## Cd<sub>4</sub>S<sub>2</sub>SeTe (space group Cm)
Stillinger-Weber (force field) results
remark: without LO-TO splitting
highest Γ-point phonon frequency: 360 1/cm

## cuprite Cu<sub>2</sub>O, Cl<sub>O</sub>, 1/8 substitution
PBE results
length of lattice vector a: 4.430 Å
volumetric strain based on volume per atom: 7.445 %